formula; case; method; remark; result
α-cristobalite SiO2(101) with 4.9 single silanols per nm²; band of the Si-H stretch of SiH3 bonded to O (3 modes per cell) at the reacting site after the step O-H* + SiH3(NiPr2) → O-SiH3* + HNiPr2, 1.6 nm² cell; r2SCAN+rVV10; "such values missed their lab check in r2SCAN+rVV10; the product may have lower forms"; "harmonic wavenumber (intensity-weighted mean) 2225 cm-1; anharmonic wavenumber (Morse estimate) 2148 cm-1; harmonic wavenumber with D in place of H 1600 cm-1"
clean, 2×1-reconstructed (001) face of silicon; gain peak (mostly the Si-H stretch of SiH bonded to three Si) in the infrared difference spectrum (after less before, reacting groups only, field normal to the surface, 20 cm-1 line width) of the step PH3(g) → PH2* + H* (at the two atoms of one dimer (bare Si and bare Si)), lateral cell size 2.4 nm²; r2SCAN+rVV10; the product may have lower forms; harmonic wavenumber 2164 cm-1